Simulation summary

HSE06 on r²SCAN geometries run on beryllium selenide (#216), 1/2[110](001) slip, d = 1.29 Å between the atomic planes on either side of the cut (remark: not checked against measurements) finished: unstable stacking fault energy (relaxed only along the normal) = 2886 mJ/m²
r²SCAN+rVV10 run on otherwise H-covered Si(110), gain peak (mostly the Si-H stretch of SiH bonded to three Si) in the infrared difference spectrum (after less before, reacting groups only, field normal to the surface, 20 cm-1 line width) of the step SiHCl3(g) → SiCl3* + H* (at two bonded surface atoms (bare Si and bare Si)), 1.3 nm² cell (remark: not checked against measurements; this method's intensities are noisy on Si and Ge, and weak ones by twofold or more; the product may have lower forms) finished: infrared intensity gained (per cell, as that of one line of the same height) = 11 km/mol
ωB97M(2)//PBE0-D3(BJ) run on gas-phase reaction ZrI(NMe2)3 → ZrI(NMe2)2 + NMe2 (remark: not checked against measurements) finished: bond dissociation enthalpy at 298 K = 389.9 kJ/mol
ωB97M-V/SMD//B3LYP-D4 with no outer waters run on the aqueous equilibrium [Ge(HO2)(OH)3(H2O)] + H2O2 ⇌ [Ge(HO2)2(OH)2(H2O)] + H2O, ligand, in any protonation state: peroxide (remark: not checked against measurements, and ωB97M-V/SMD's mean absolute error on binding constants is 8.1 log units) finished: log10 of the equilibrium constant at 25 °C = -3.3, standard Gibbs energy of reaction at 25 °C = 18.6 kJ/mol